Simulation summary

Compound	Symmetry	Theory	Lowest zone-center optical phonon frequency (negative if imaginary) [1/cm]
In₂BSb₃	P-3m1, #164	MACE-MPA-0 (machine-learned potential)	11.51